r²SCAN run on RuOs2O6 (#58) finished: maximum on-site magnetic moment = 0.54 Bohr magnetons, spontaneous magnetization = 0.00 T, modulus of the electron spin polarization P(EF) = 0.00 %, lowest energy among non-FM spin configurations, referenced to FM = -9 meV per magnetic atom
r²SCAN run on Ba3YN3 (#8) finished: calculated density = 4.67 g/cc, energy above the convex hull of competing phases = 74 meV/atom, cohesion energy = 4.45 eV/atom, total DOS at the Fermi energy = 0.36 per eV per atom
SCAN run on Cu2O3 (Fdd2) finished: cell volume per atom = 9.7 Å3/atom
r²SCAN run on Ta2MoN (#11) finished: E_form = -0.71 eV/atom
r²SCAN run on ScVO3 (R-3) finished: E_form = -3.20 eV/atom
r²SCAN+DMFT at 600 K with U = 6.7 eV, J = 0.87 eV and a fixed double counting, paramagnetic run on HfTiFe4 (F-43m), u: 6.7, j: 0.87, double counting: fixed, bands: r2scan, kelvin: 600 finished: PM-state E_gap (DMFT) = 0.0 eV, DMFT long-time local moment along one axis in the paramagnetic state, maximum over sites = 0.86 Bohr magnetons, maximum root-mean-square z component of the instantaneous local moment in DMFT = 2.00 Bohr magnetons
HSE06+D3 run on NiTe3O8 (#206) finished: calculated Eg^dir = 2.05 eV, calculated density = 6.34 g/cc, energy above the convex hull of competing phases = 250 meV/atom
a learned potential, on a structure that the potential relaxed and DFT didn't run on KCo2PS (I4mm) finished: volume after relaxation with a machine-learning interatomic potential instead of DFT = 17.32 Å3/atom, energy of formation ΔEf from a machine-learned interatomic potential at the geometry optimized with that potential rather than DFT = -0.647 eV/atom, MLIP energy above competing phases (MLIP-relaxed structure, no DFT relaxation) = 172 meV/atom